Calculated properties

Within HSEsol, A15 tungsten is found to have a D(E) averaged from about 0.2 eV below to about 0.2 eV above E_F of 0.180 states/eV per atom.

tetragonal FrK2NbO4 (I-42m, no. 121) (applied [110]–[001] shear of +3%) was studied in GGA-PBEsol, where its CBM effective mass equals 0.51 m₀.